Simulation summary

GGA-PBEsol predicts that the L1₁-ordered PtCu(10-10) surface (film thickness 3.9 Å) has a work function φ of 5.36 eV.